Simulation summary

We ran r²SCAN on K substituting for Ru (K(Ru)) in TiRu (Pm-3m) and found that its Bader charge of K is 0.37 e, its magnetic moment of K is 0 μB, its relaxation volume is 10.6 Å³, its shortest K-Ti distance is 2.74 Å and its shortest K-Ru distance is 3.11 Å.
We ran r²SCAN on a F–K defect pair (F(O)–K(Sn)) in romarchite (SnO) (charge 0, atom: K with 1 F at 2.53 Å and 3 O at 2.59 to 2.64 Å, part of the defect) and found that its Bader charge of K (ground state) is 0.81 e.
When an added K atom in a-MoN (relaxed from the largest voids, mean over sites) is calculated with r²SCAN (remark: a learned potential made the glass), the Bader charge of K (at rest) is 0.70 e, the Bader volume of K (at rest) is 14.0 Å³, the magnetic moment of K (at rest) is 0 μB and the distance from K to its nearest atom (at rest) is 2.42 Å.
We ran r²SCAN on amorphous NbN with one Nb atom replaced by K (mean over sites) (remark: a learned potential made the glass) and found that its Bader charge of K is 0.62 e, its Bader volume of K is 13.1 Å³, its magnetic moment of K is 0 μB and its distance from K to its nearest atom is 2.38 Å.